Q: What does rVV10 give for TaZrHf2S8 (C2/m)?
A: The heat of formation is -1.5 eV per atom.